Task: estimate the HSEsol result for a thin (001)-oriented layer of NbRhPt₃ (t_film ≈ 8 Å, surface ∥ parent {110}_tet, Ta replacing the outermost Nb).
Answer: workfunction 5.08 eV

Q: What does DFT-PBEsol give for a (100) film of Sr2Pd2Ga (about 10 Å thick (on the ordered crystal's own axes), with Ba for the outermost Sr)?
A: The workfunction is 2.25 eV.